O vacancy with 2 La in place of 2 Hf beside it near the interface of orthorhombic HfO2(100) on amorphous SiO2, 0.7 Å into the orthorhombic HfO2 from interface 1 by r2SCAN (remark: one site in one model; shallow levels aren't counted; includes a wider rearrangement of the stack) -> stable charge with the Fermi level at the VBM of orthorhombic HfO2 0.00 e, stable charge with the Fermi level at the CBM of orthorhombic HfO2 -2 e